Computed values

Formula	Symmetry	System	Method	WF [eV]
Ta2N	P-31m	(11-20) surface, 7.9 Å film	r2SCAN+SOC	3.94